DFT results

c-boron arsenide, titanium at the boron position, charge state -1, 2 unpaired electrons, off-site Ti resembling a vacancy-interstitial pair; HSE06 (remark: from a small supercell, whose images affect the defect strongly); distance from Ti to B (the 3 nearest B among the neighbors of Ti and of its starting site) 2.21 Å; stretching force constant between Ti and B (the 3 nearest B among the neighbors of Ti and of its starting site) 5.0 eV/Å²; distance from Ti to As (the 3 nearest As among the neighbors of Ti and of its starting site) 2.39 Å; stretching force constant between Ti and As (the 3 nearest As among the neighbors of Ti and of its starting site) 9.6 eV/Å²; distance from Ti to As (the 4th to 6th nearest As among the neighbors of Ti and of its starting site) 2.59 Å; stretching force constant between Ti and As (the 4th to 6th nearest As among the neighbors of Ti and of its starting site) 6.2 eV/Å²